Calculated properties

At the r²SCAN+rVV10 level, a surface Ga atom (bonded to 3 O, and to Cl of the adsorbate; 1.9 Å below the adsorbate-free surface's top heavy atom) beside reacted BCl3 (split into BCl2 (on O and Zn) and Cl (on Ga)) on InGaZnO4 (amorphous, bare surface) (coverage 0.86 per nm²) (remark: one small patch, and a learned potential made the glass; other products may be lower) shows a min. Ga-O bond distance of 1.81 angstrom, a length of the longest gallium–oxygen bond of 1.88 angstrom and a Ga–Cl bond length to the adsorbate of 2.13 angstrom. At the r²SCAN+rVV10 level, a surface Ga atom (bonded to 3 O, and to N of the adsorbate; 0.1 Å below the adsorbate-free surface's top heavy atom) beside the adsorbed product of the step SiMe3(NMe2) → SiMe3* + NMe2* on bare β-Ga2O3(010) (coverage 0.73 per nm²) (remark: the surface is metastable, as it has a lower form; the product may have lower forms) shows a min. Ga-O bond distance of 1.78 angstrom, a length of the longest gallium–oxygen bond of 1.88 angstrom and a Ga–N bond length to the adsorbate of 2.03 angstrom.